Calculated properties

DFT-HSE06 predicts that a W_Ge center in thortveitite-type Sc2Ge2O7 (1 in every 6 substituted) (remark: doubtful: two programs disagree under PBEsol) has a maximum local spin moment of 0.933 μB.

DFT-r2SCAN gives a V_Fe^{0} center in trigonal Ba3CaFe2O9 (P-3m1, No. 164) (cell size N_atoms = 30) a maximum local spin moment of 2.398 μB.